First-principles data

Compound & Space group & Case & Functional & Remark & Result \\
\hline
amorphous Al$_{2}$O$_{3}$ with 7.2×10¹⁴ OH/cm² & - & reaction HCOOH → O2CH* + H* (by O-H scission), 1.11 nm² slab cell, gas phase at 10 Pa & transition-state theory on HSE06-D3(BJ)//r2SCAN+rVV10 & r2SCAN+rVV10 missed its lab check on sticking probabilities; includes a surface proton's move; one patch of a glass that a learned potential made; the product can fall back, so it assumes a further step that takes 1 s; the slab has a lower form; with estimated vibrations & common logarithm of the net per-site reaction rate in s⁻¹ at 150 °C, competition from other reactions ignored 0.9; common logarithm of the net per-site reaction rate in s⁻¹ at 250 °C, competition from other reactions ignored -0.8; common logarithm of the net per-site reaction rate in s⁻¹ at 350 °C, competition from other reactions ignored -2.9; common logarithm of the net per-site reaction rate in s⁻¹ at 450 °C, competition from other reactions ignored -4.3 \\
the reaction SiH2Cl* → SiH2* + Cl* on Ni-terminated δ-Ni2Si(100) (axes b < a < c) & - & - & optB88-vdW//rev-vdW-DF2 & not checked against measurements & energy of reaction with all species adsorbed separately 0.17 eV \\
gaseous Zr(SiH3)Cl3⁻ & - & doublet, anion of: trichloro(silyl)zirconium & ωB97X-D3(BJ) & - & Zr–Si distance 2.703 Å; minimum center–ligand bond length r(Zr–Cl) 2.411 Å; largest Zr–Cl separation between centre and ligand 2.429 Å; smallest Cl–Zr–Cl valence angle 108 deg; max. bond angle Cl-Zr-Cl 128 deg; min ∠Cl-Zr-Si 99 deg \\
β-phase Si$_{3}$N$_{4}$(0001) with 6.0 OH and 6.0 NH per square nanometre and AsH$_{3}$ adsorbed on it & - & molecular adsorbate, areal density 0.67 nm⁻² & HSE06-D3//r2SCAN+rVV10 & not checked against measurements; the surface is metastable, as it has a lower form & ΔE$_{ads}$ (negative means binding) -0.38 eV \\
the third transition state in the aqueous cleavage of the Si-O bond of SiF3-OSi(OH)3 (a cluster model of SiO2) by HF2⁻ & - & 3 further explicit waters, etchant at 1 mol/L, associative path; at this point: H transfer & ωB97M-V/SMD//B3LYP-D4 & - & WBI of the Si–O bond to the leaving group 0.42; central Si atomic charge (IAO) 2.00 e; partial charge on the leaving oxygen from intrinsic atomic orbital analysis -0.92 e \\
4H-SiC & P63mc & Ti on Si's site next to a vacancy of Si, 4H polytype, charge -2, spin 1, on the hexagonal site of Si and the quasi-cubic site of Si, about Cs symmetry, nucleus: Ti with 4 C at 1.85 to 2.10 Å, part of the defect, 4.4 Å from the atom with the most spin & HSE06 & not checked against measurements & ⁴⁷Ti QCC -37.3 MHz; EFG asymmetry (V$_{xx}$ − V$_{yy}$)/V$_{zz}$ 0.51 \\
polar orthorhombic (Pca21) Hf0.5Zr0.5O2 with Ce on 6.25% of the cation sites & - & (111) film at -1% biaxial strain, one quasi-random Hf15Zr15Ce2O64 cell, single domain, axis 1 the long one and 3 along the polarization as counted from fluorite & r2SCAN+rVV10 & not checked against measurements & piezoelectric tensor element e33 -1.72 C m⁻²; piezoelectric tensor element e31 -1.36 C m⁻²; piezoelectric tensor element e32 -1.66 C m⁻²; piezoelectric tensor element e15 -0.15 C m⁻²; piezoelectric tensor element e24 0.71 C m⁻² \\
amorphous In-Ga oxide (In:Ga = 1:1) & - & O atom (bonded to 1 In and 2 Ga; 2.97 Å from the defect) at interstitial H (charge -1; as H on metal; nearest metals In at 1.9 Å, In at 2.0 Å, Ga at 2.6 Å, In at 2.9 Å and Ga at 3.4 Å) & HSE06 on r2SCAN geometries & such values missed their lab check; a learned potential made the glass; usually not the lowest form at this charge; includes a lasting rearrangement of the glass & oxygen-17 quadrupolar coupling C_Q -4.34 MHz \\
O-deficient site (V_O) with added N close to the a-SiO$_{2}$/a-InGaZnO$_{4}$ interface & - & 1.3 Å from interface 1 on the amorphous InGaZnO$_{4}$ side & r2SCAN & one site in one model; a lower structure may be missing; not checked against measurements & passivation energy with respect to molecular N$_{2}$ for E$_{F}$ at midgap of amorphous InGaZnO$_{4}$ (exothermic < 0) 3.02 eV; reaction energy for passivating the defect with NH$_{3}$ and liberating 3/2 H$_{2}$, Fermi level at the middle of the amorphous InGaZnO$_{4}$ band gap (exothermic negative) 4.01 eV \\
amorphous TiO$_{2}$ with 4.1×10¹⁴ OH/cm² & - & reaction O-[C5H13O2Si]* + HfCl4 → O-HfCl3* + [C5H13O2Si]Cl* at a full inhibitor layer of trimethoxy(propyl)silane (bound by Si(nPr)(OMe)3 + H* → SiC5H13O2* + CH4O; 2.0 per nm²), less one molecule per cell,, surface cell area 1.46 nm² & ωB97M-V//r2SCAN+rVV10 & not checked against measurements; one patch of a glass that a learned potential made; other bonds change too & ΔE$_{r}$ for forming the adsorbed products from the non-interacting reactants -0.63 eV \\
isolated Tc⁰–W⁰ atom pair & - & state: lowest found, energy reference: free atoms & scalar-relativistic LDA & not checked against measurements; lacks spin-orbit coupling, which matters here & potential energy of interaction with the atoms 1.8 Å apart -6.259 eV; potential energy of interaction with the atoms 2 Å apart -7.023 eV \\
AlMe2(OiPr) adsorbed on bare Pt(111) & - & molecular adsorbate, areal density 0.94 nm⁻² & r2SCAN+rVV10 & partly dissociated, with a bond stretched by over 18% & shortest adsorbate–surface Al–Pt distance 2.37 Å; shortest adsorbate–surface C–Pt distance 2.12 Å; maximum change in Al–C bond length upon adsorption 0.427 Å; maximum change in C–O bond length upon adsorption 0.015 Å; maximum change in C–H bond length upon adsorption 0.015 Å \\